First-principles data

1. rhombohedral CaPdLiZn (R3m): HSE06 theoretical energy band gap 0.00 eV
2. cubic Ru2AlSi (Fm-3m), [110] axis strained uniaxially by -0.5%: HSE06 theoretical energy band gap 0.00 eV
3. orthorhombic Hf3SeS2 (Cmcm): PBEsol theoretical energy band gap 0.00 eV
4. monoclinic Pd5IrAg2 (P2/m): HSE06 theoretical energy band gap 0.00 eV